DFT results

## rhombohedral Ba8Sb10O27 in R3
r²SCAN results
magnetic moment: 0.00 μB per atom

## HfSb in Cmcm
vdW-DF3-opt2 results
enthalpy of formation: -0.55 eV/atom

## HfMnCo4 in F-43m, (210) surface
r²SCAN results
work function: 3.91 eV

## Fe7Al3 in C2/m
r²SCAN results
maximum atomic magnetic moment μ_max: 2.69 μB
spontaneous magnetization: 1.63 T
modulus of the electron spin polarization P(E_F): 10 %
energetic preference for ferromagnetism over the lowest-lying alternative ordering: 59 meV per magnetic atom

## hexagonal CaGa2P2 in P6_3/mmc
rev-vdW-DF2 results
enthalpy of formation: -0.72 eV/atom

## NaTaS5 in P21/c, (100) surface
r²SCAN results
surface energy: 0.10 J/m^2

## tetragonal Cu4Zn3Ga in P4/mmm
r²SCAN results
D_calc: 8.58 g/cc
energy relative to competing phases: 20 meV atom⁻¹
cohesive energy of the solid: 2.96 eV/atom
D(E_F): 0.22 per eV per atom

## trigonal RbK2TbV2O8 in P-3m1
r2SCAN+rVV10 results
enthalpy of formation: -2.84 eV/atom

## (0001)-oriented rhombohedral Sc3Te4 surface in R3m
r2SCAN+rVV10 results
surface energy: 0.15 J/m^2

## orthorhombic RbF3 in P2_12_12_1
HSE results
calculated energy gap: 4.34 eV

## monoclinic Ti6In2O in C2/m
r²SCAN results
magnetic moment: 0.00 μB per atom

## orthorhombic Li2MgF4 in Pbam
HSE results
calculated minimum vertical gap between the valence and conduction bands: 10.19 eV

## (110)-oriented cubic HfZrFe4 surface in F-43m
r²SCAN results
surface energy: 2.59 J/m^2

## Li3TiIn4 in P4/mmm
r²SCAN results
calculated energy gap: 0.00 eV

## RbN3 in P4/mmm
r2SCANh results
total (electronic + ionic) dielectric constant: 5.6

## Bi3SbO7 in Cmcm, carriers: both
HSE06 with spin-orbit coupling where it matters, at 300 K results
electron density-of-states effective mass (HSE06): 3.10 m_0
valence-band DOS effective mass m_d* from HSE06: 3.56 m_0

## monoclinic K3Cd2SbO6 in C2/m
r²SCAN results
enthalpy of formation: -1.62 eV/atom

## chalcopyrite ZnGeP2 in I-42d
AMSET without the carriers' screening of phonons (r2SCAN's bands fitted to HSE06's, with spin-orbit coupling) results
p-type carrier mobility at 900 K computed with AMSET: 67 cm2/V·s
Seebeck coefficient calculated with AMSET at 900 K and a hole concentration of 10¹⁹ cm⁻³: 479 μV K⁻¹
AMSET hole mobility along the second-best axis at 900 K: 65 cm2/V·s
polar optical phonon scattering rate of holes in the pure crystal at 900 K: 46.1 per ps
fraction of hole scattering due to polar phonons in the pure crystal at 900 K: 83 %
electrical conductivity σ computed with AMSET for 10¹⁹ cm⁻³ hole doping at 900 K: 76 S/cm

## CsTlPb in Imma
r²SCAN results
cell volume per atom: 38.0 Å^3/atom

## (0001)-oriented trigonal Mg6Se5S surface in P31m
r²SCAN results
surface energy: 0.66 J/m^2

## rhombohedral TlIBr2 in R-3m
G₀W₀@r2SCAN (with r2SCAN's spin-orbit coupling added) results
smallest direct bandgap in single-shot GW (G₀W₀) with spin–orbit effects: 3.64 eV
calculated energy difference between the lowest direct and fundamental quasiparticle gaps (G₀W₀ including spin–orbit coupling): 0.58 eV

## orthorhombic Ca2Ag5 in Ibam
r²SCAN results
magnetic moment: 0.00 μB per atom

## rhombohedral TlErS2 in R-3m
r²SCAN results
remark: 4f moments left out
magnetic moment: 0.00 μB per atom

## tetragonal Al2GeSe in I-42d
a thermal average over PBEsol's bands (fitted to HSE06's) results
HSE06 conductivity effective mass of electrons: 0.427 m_0

## monoclinic WTeSe in C2/m
r2SCAN+rVV10 results
cell volume per atom: 23.9 Å^3/atom

## orthorhombic CuAlSnS4 in Imma
derived from AMSET without the carriers' screening of phonons (r2SCAN's bands fitted to HSE06's, with spin-orbit coupling), and from the phonons' Boltzmann equation (r2SCAN) results
peak p-type ZT at 600 K with the lattice thermal conductivity scaled from 300 K: 0.464

## tetragonal SrNi2(AsO4)2 in I4_1cd
r2SCAN+U results
enthalpy of formation: -1.83 eV/atom

## YV3O9 in P21/m
r²SCAN results
maximum directional lattice thermal conductivity at 300 K from the Boltzmann transport equation with r2SCAN: 2.87 W/mK

## YTa3O9 in P21/m
r2SCAN+rVV10 results
bulk elastic modulus: 154 GPa

## triclinic Sr5W2N7 in P-1
r²SCAN results
enthalpy of formation: -1.16 eV/atom

## tetragonal Hf2ZrGeO8 in I-42m
an optimally tuned hybrid (PBE-based, with a spin-orbit correction) results
calculated band gap indirectness (E_dir − E_g) from the optimally tuned hybrid: 0.10 eV

## orthorhombic Y2ThPd in Pnma
Meep, on r2SCAN results
wire-grid polarizer extinction ratio at 193 nm: 10.9 dB
wire-grid polarizer transmittance at 193 nm: 24 %